initially clean W(110) with 10.6 Cl atoms added per nm², recoil ejection of Cl from the surface, Cl recoil perpendicular to and away from the surface, outermost site, 1 Cl–W surface bond, cell area 0.85 nm², 0 K | PBEsol on r2SCAN geometries (remark: the same calculation in r2SCAN missed its lab check on differences between elements' cohesive energies) | energy cost of removing a neutral chlorine atom with all atomic positions fixed: 3.91 eV
θ-tantalum nitride (P-6m2), F$_\text{N}$ | DFT-PBEsol (remark: not checked against measurements) | Ω$_{rel}$: 3.2 Å3 | dE_f/dε for biaxial strain in the (001) plane, tension positive: -46 meV/% | slope of defect formation energy vs. axial tensile strain, uniaxial stress in the [100] direction: -16 meV/%
uncovered (111) face of iridium, Ru atom (bonded to 4 O, and to Ir of the surface) of intact adsorbed RuO4, adsorbed at an areal density of 0.98/nm² | RPBE ΔSCF on r2SCAN+rVV10 geometries (remark: not checked against measurements; at best metastable, as a reacted form is lower; less sure for a transition metal in a compound) | ΔBE(Ru 3d5/2) vs. Ru bonded to 4 O in gas-phase RuO$_4$, after adding the work function Φ of the adsorbate-free surface: -7.42 eV
dissociation of adsorbed SiH$_4$ to adsorbed SiH$_3$ and H on Sc/Si-terminated ScSi(010) (unit cell with c < a < b) | rev-vdW-DF2 (remark: not checked against measurements) | reaction energy with each species adsorbed separately: -0.27 eV
reaction RuCp2(g) + 10 NH3(g) → Ru(s) + 10 HCN(g) + 15 H2(g) | optB88-vdW//rev-vdW-DF2 (remark: this method missed its lab check, putting depositions too far uphill) | ΔE$_{elec}$ of reaction: 18.99 eV | Gibbs reaction energy at 200 °C, all gases at 1 bar each: 6.39 eV | Gibbs reaction energy at 300 °C, all gases at 1 bar each: 4.49 eV | Gibbs reaction energy at 400 °C, all gases at 1 bar each: 2.54 eV
slab model of the monoclinic HfO$_2$ (011) surface (P21/c, free-standing, 8 cation layers), 3 NH$_3$ adsorbed on each surface per 37 Å² cell | r2SCAN+rVV10 (remark: not checked against measurements; sensitive to the arrangement of H) | average Bader charge per cation in cation layer 7 from the higher-E$_{vac}$ surface: 2.65 e | average Bader charge per cation in cation layer 8 from the higher-E$_{vac}$ surface: 2.63 e
cassiterite (tin dioxide), v$_\text{O}$-Al$_\text{Sn}$ associate, charge +2, spin 1/2, about Cs symmetry, nucleus: Sn with 6 O at 2.02 to 2.24 Å, 2.24 Å from the atom with the most spin | DFT-HSE06 (remark: the isotropic part lacks core polarization) | principal ¹¹⁹Sn hyperfine coupling constant of smallest magnitude: 90.3 MHz | ¹¹⁹Sn hyperfine A-tensor eigenvalue with the second-largest absolute value: 94.8 MHz | largest-magnitude ¹¹⁹Sn A-tensor principal component: 110 MHz
the gas-phase dissociation HfCp2F → HfCp2 + F | B2GP-PLYP-D3(BJ)//ωB97X-D3(BJ) (remark: not checked against measurements; a ground state's spin is unsure) | ΔE$_{diss}$(0 K): 6.85 eV
fluorine substituting for oxygen in amorphous indium gallium zinc oxide (In:Ga:Zn = 4:2:3), at an O site with original In–O bond lengths of 2.07, 2.10 and 2.17 Å | DFT-HSE06 (remark: a learned potential made the glass; not checked against measurements; one site in one model; the ion has left its site, so it's more like an interstitial near a neutral vacancy) | charge-state transition level (1+/1-) under the CBM: -0.83 eV
Mo(110) surface reaction step Al(CH$_3$)$_3$Cl(s) + MoOCl$_2$(s) → Al(CH$_3$)$_2$Cl(s) + MoO(CH$_3$)Cl$_2$(s), with (s) denoting an adsorbed surface species | RPBE//rev-vdW-DF2 (remark: this method puts whole depositions too far uphill; a pose with a barely broken bond is lower; a bond is so stretched that an adsorbate may be little more than its pieces) | reaction energy with each species adsorbed separately: -0.51 eV
boron-doped wurtzite GaN (4.17% of cation sites), (0001) film, +1% biaxial strain, one Ga$_{46}$B$_2$N$_{48}$ SQS, single-domain | DFT (LDA) (remark: not checked against measurements) | elastic tensor component C$_{11}$: 357 GPa | elastic tensor component C$_{12}$: 124 GPa | elastic tensor component C$_{13}$: 98 GPa | elastic tensor component C$_{33}$: 399 GPa | elastic tensor component C$_{44}$: 101 GPa
ferroelectric orthorhombic zirconia, Pt$_\text{i}$ | DFT-HSE06 (remark: this charge state isn't settled) | d$_{min}$(Pt–O), q = +5: 1.97 angstrom | d$_{min}$(Pt–O), q = +4: 1.97 angstrom | d$_{min}$(Pt–O), q = +2: 1.97 angstrom | d$_{min}$(Pt–O), q = 0: 1.95 angstrom | d$_{min}$(Pt–Zr), q = -4: 2.43 angstrom
Σ5 (430)/(100)[001] asymmetric tilt grain boundary in bcc Nb | DFT-r2SCAN (remark: not checked against measurements) | bulk W$_{sep}$ on the GB planes: 4.74 J/m2
cubic zinc-blende AlN with 25% of the cations substituted by Zn and 25% by Hf, no applied stress, one SQS realization with cell contents Al$_{24}$Zn$_{12}$Hf$_{12}$N$_{48}$ | HSE06 on r2SCAN+rVV10 geometries (remark: not checked against measurements) | valence band top measured from that of the wurtzite phase, using anion alignment: -0.15 eV | CBM relative to wurtzite CBM (aligned at the anions): -0.71 eV
scandium trialuminide (Pm-3m), vacancies created by randomly removing Al atoms, 5.8 defects per 100 lattice sites, i.e. 8% of the Al sublattice | DFT-PBEsol | DOS at E$_F$: 0.38 states/(eV atom)
indium gallium zinc oxide (R3m), Ca$_\text{Ga}$, ordered host, defect charge -1, defect density 1E20/cm³, carrier scattering of phonons omitted, direction-averaged | PBEsol (partly with r2SCAN force constants) + T-matrix and Boltzmann transport (remark: the same calculation in r2SCAN missed its lab check on dopants that give free carriers; the defect's scattering is probably a little low; the real, disordered material conducts heat much less well) | κ$_L$ (300 K, defect IFC perturbation only): 20.5 W/mK
aluminum arsenide, Cu$_\text{Al}$, -2 charge state, excluding phonon scattering by free carriers | PBEsol (partly with r2SCAN force constants) + T-matrix and Boltzmann transport (remark: the same calculation in r2SCAN missed its lab check on dopants that give free carriers; the defect's scattering is probably a little low) | concentration of defects at which the phonon thermal conductivity at 300 K falls by 10%: 7e+18 per cm³ | concentration of defects at which the phonon thermal conductivity at 300 K falls by 50%: 1.1e+20 per cm³
4H-silicon carbide, Be$_\text{Si}$, at the h site of Si, total magnetic moment 2 μ_B for q = 0 and 1 μ_B for q = -1 | DFT-r2SCAN (remark: the spin is unsure; from an extrapolated curve; such barriers missed their lab check, and real ones can be far lower) | classical h⁺ capture barrier (CCD curve crossing, q$_{initial}$ = -1): 0.00 eV
model SiOCH: methylated a-SiO$_2$, 2.8 Si-CH$_3$ nm⁻², 1.4 OH nm⁻², thiophene adsorbed, in-plane cell area 1.45 nm², pressure of the gas 10 Pa | transition-state theory on rev-vdW-DF2//r2SCAN+rVV10 (remark: not checked against measurements; one patch of a glass that a learned potential made; the slab may have a lower form) | log10 of the equilibrium fractional coverage by the intact molecule at 250 °C, ignoring reactions: -7.6
corundum-type gallium oxide, Al$_\text{i}$ | r2SCAN with HSE06 band edges + a hydrogenic model with r2SCAN's band mass (remark: a lower state may be missing; an unsure finite-size correction; the host's gap may be too narrow) | charge-state transition level (3+/2+) referenced to the VBM: 4.48 eV | charge-state transition level (3+/2+) under the CBM: 0.16 eV
P(ads) as an atomic adsorbate on Al-terminated RuAl(100) | rev-vdW-DF2 | shortest P–Al bond length between adsorbate and surface: 2.49 angstrom | shortest P–Ru bond length between adsorbate and surface: 2.80 angstrom
loss of Cl⁻ from GaHCl on gas-phase electron attachment to leave neutral GaH | ωB97M-V//ωB97X-D3(BJ) (remark: not checked against measurements) | E$_{th}$ (thermochemical, 0 K): -0.71 eV
isolated neutral He–La diatomic system, energy: CM frame, scattering: classical, potential: repulsive part, state: lowest found | scalar-relativistic CCSD(T) (remark: not checked against measurements) | elastic momentum-transfer cross section Q$_m$ at 100 eV: 1.99 Å² | elastic momentum-transfer cross section Q$_m$ at 300 eV: 0.998 Å² | elastic momentum-transfer cross section Q$_m$ at 1000 eV: 0.394 Å² | elastic momentum-transfer cross section Q$_m$ at 3000 eV: 0.148 Å²
the aqueous cleavage of the Si-As bond of Si(OH)3-AsH2 (a cluster model of arsenic-doped silicon) by OH⁻, 3 further explicit waters, etchant at 1 mol/L, associative path | ωB97M-V/C-PCM//B3LYP-D4 (remark: this method missed its lab check) | Gibbs free energy of the reactant complex relative to the separated reactants at 25 °C: -22.8 kJ/mol | Gibbs free energy of the first transition state (Si-O bond formation and H transfer) relative to the separated reactants at 25 °C: 34.5 kJ/mol | Gibbs free energy of the first intermediate (adduct) relative to the separated reactants at 25 °C: -8.9 kJ/mol | relative free energy of the bond-cleaved second intermediate bearing a new group on its center (25 °C, sum of isolated reactants set to zero): -64.4 kJ/mol | G$_{rel}$ of the 3rd TS (H transfer, T = 25 °C, zero at separated reactants): -41.5 kJ/mol | free energy of the product complex with respect to the isolated reactants at 25 °C: -82.7 kJ/mol